Simulation summary

## ordered MgIn1.5Ga0.5O4 (R-3m, #166), neutral Mg antisite on the In site (Mg_In), calculated in a cell of 56 atoms
DSH results
theoretical widest gap near the Fermi level: 3.470 eV
net spin moment of the cell: 1 μB
largest spin moment on one atom: 0.194 μB

## ordered CdS0.25Se0.75 (Pmn2_1, #31), Te atom occupying a Se lattice site (Te_Se) (site 1 of 2), 1 out of 12
HSEsol results
theoretical widest gap near the Fermi level: 1.517 eV
theoretical gap between filled and empty levels: 1.517 eV